DFT results

Be3(AsO4)2·2H2O [C2/c] was studied in r2SCAN+rVV10, where its ΔEf equals -1.81 eV per atom.

Within r2SCAN+rVV10, RbSr2InBr6 [P21/m] is found to have a ΔEf of -1.99 eV per atom.

Within r2SCAN meta-GGA, Nb4FeSi [P4/mcc] is found to have a ΔEf of -0.26 eV per atom.

Within DFT (PBE), WReO6 [Fm-3m] is found to have a ΔEf of -1.90 eV per atom.

HfO2 [P42/nmc] was studied in PBE0, where its ΔEf equals -3.60 eV per atom. When HfO2 (phase not stated) is measured, the formation enthalpy is -271.5 kcal/mol, or -3.924 eV/atom (298 K).

Within r2SCAN+rVV10, Rb2KLuBr6 [P21/c] is found to have a ΔEf of -2.06 eV per atom.

Within r2SCAN meta-GGA, Si (silicon) [P2/m] is found to have a ΔEf of 0.14 eV per atom.

Al3SiO6F [R3m] was studied in r2SCAN meta-GGA, where its ΔEf equals -3.10 eV per atom.

Ni7Ga9 [R3] was studied in DFT (PBE), where its ΔEf equals -0.32 eV per atom.

Within r2SCAN+rVV10, ordered La2SnBr0.5Cl1.5 [P-3m1] is found to have a ΔEf of -1.88 eV per atom.

LaYCoAlO6 [Pc] was studied in r2SCAN+U, where its ΔEf equals -3.12 eV per atom.

Within r2SCAN meta-GGA, Be3NbN3 [P63/mmc] is found to have a ΔEf of -1.09 eV per atom.

Na2VF4 [Pbam] was studied in r2SCAN+U, where its ΔEf equals -3.00 eV per atom.

Within r2SCAN meta-GGA, Cs2Au2ZnAs2 [C2/m] is found to have a ΔEf of -0.53 eV per atom.

NaNi(SO4)F [C2/c] was studied in r2SCAN meta-GGA, where its ΔEf equals -1.83 eV per atom.

Within r2SCAN meta-GGA, LiLaC4 [C2] is found to have a ΔEf of 0.14 eV per atom.